Mn5Ti(PO4)6 (space group P1) by r2SCAN+U (remark: the magnetic order is undecided) → magnetic moment per atom 0.36 μB per atom
RuAuAl2 (space group P4/mmm), (001) surface by DFT (r2SCAN) → WF 5.03 eV
Tl₃ScIn₂Se₆ (space group C2/m), (130) facet by r2SCAN+rVV10 → surface formation energy 0.47 J/m²
Tl2Ca2O5 (space group Cmc21), (132) surface by DFT (r2SCAN) → surface formation energy 0.87 J/m²
enargite Cu₃AsS₄ by hybrid DFT (HSE06) → theoretical band gap 1.29 eV; vs experiment: band gap = 1.28 eV (enargite)
Mg2CdZn2Se5 (space group Imm2) by hybrid DFT (HSE06) → theoretical minimum direct band gap 2.46 eV, theoretical Eg^SOC 2.39 eV
CoPd₂Sn₃Te₃ (space group Pca2₁) by DFT (r2SCAN) → modulus of rigidity 38 GPa, Young's modulus E 100 GPa
Tl₂HfCl₆ (space group Fm-3m) by r2SCAN+rVV10 → bulk elastic modulus 23 GPa